Calculations on BaCaAg₂Sn₂ in #44 (-1.5% biaxial strain in the (100) plane) with r2SCAN yield a mean atomic volume of 27.0 Å^3/atom.
With SCAN, we obtain for MgYCu2 in P4/mmm (remark: doubtful: it includes the strain energy of another functional's geometry) a formation energy from the elements of -0.19 eV/atom.
With HSE06, we obtain for YLuNb2O8 in I-4 a calculated E_g of 5.56 eV.
With PBEsol+SOC, we obtain for MnFe₂ZnN in #123 (+2% biaxial strain in the (110) plane) a DOS within ~0.2 eV of E_F of 1.018 states/eV per atom, a maximum local spin moment of 3.005 μ_B and a largest single-atom μ_orb (magnitude) of 0.068 μ_B.
Calculations on ZnAl2SiN4 in I-42m with HSE06 (remark: without LO-TO splitting) yield a highest-frequency Γ mode without LO–TO splitting of 841 1/cm.
Calculations on RbLiI2 in Immm with PET-OMat-S (machine-learned potential) yield a Γ-point frequency of the computational cell's topmost phonon branch of 309.5 1/cm.
With r2SCAN, we obtain for CdZnSeTe in #25 (+2% biaxial strain in the (001) plane) a calculated direct gap E_g,dir of 1.045 eV.
Calculations on HgP₂ in #33 with evGW@r2SCAN yield a calculated E_g of 1.89 eV.